DFT results

Task: estimate the GGA-PBE result for the monoclinic SnGe2N4 (010) surface (space group P21/m) (6.4 Å film).
Answer: surface energy 1.59 J/m²